{"formula": "mono-H-terminated Si(100)-(2×1) (one H bonded to each dimer atom)", "case": "etch step (*Ge)2(*SiH)SiF + HF(g) + H2O(g) → (*Ge)2SiF2 + *SiH2 + H2O(g) (HF breaking the Si-Si dimer bond, with H2O as the proton's relay; Ge in place of two of the site's Si neighbours), 1.18 nm² supercell", "xc": "HSE06-D3(BJ)//r²SCAN+rVV10", "remark": "not checked against measurements", "E_coads of both molecules before reaction (negative if bound) [eV]": -0.73, "reaction energy from the separated reactants to the separated products [eV]": -1.38, "E(adsorbed products) − E(separated reactants) [eV]": -1.59, "product desorption energy [eV]": 0.20}
{"formula": "La3B2N4", "sg": "Immm", "case": "r2SCAN structure, axes a < b < c", "xc": "HSE", "product of bulk resistivity and electron mean free path for current along a, with constant mean free path [×10⁻¹⁶ Ω m²]": 32.0, "b-axis ρ₀λ figure of merit in the constant-mean-free-path approximation [×10⁻¹⁶ Ω m²]": 45.0, "product of bulk resistivity and electron mean free path for current along c, with constant mean free path [×10⁻¹⁶ Ω m²]": 82.1, "ρλ product (constant mean free path, from the direction-averaged conductivity) [×10⁻¹⁶ Ω m²]": 45.7}